Computed values

According to r2SCAN+rVV10, SrLaPS (space group #160) (remark: without LO-TO splitting) has a top optical phonon of 271 cm-1.

At the r2SCAN meta-GGA level, BaCu2(AsO4)2 (space group #14) (at 300 K) shows a median free path (heat carriers) of 7.2 nm, a median speed (heat carriers) of 2.1 km/s and a median lifetime (heat carriers) of 3.2 ps.